First-principles data

| compound | symmetry | system | functional | remark | overall reaction energy per atom removed [eV] |
|---|---|---|---|---|---|
| HfF4(s) | C2/c | etch reaction HfF4(s) + 3 HBr(g) → HfFBr3(g) + 3 HF(g) | HSE06-D3(BJ)//r2SCAN+rVV10 | only r2SCAN+rVV10 has a lab check's verdict | 2.70 |
| bulk MgCl2 | R-3m | etch reaction MgCl2(s) + pyridine(g) → MgCl2(py)(g) (py = pyridine) | r2SCAN+rVV10 | - | 1.18 |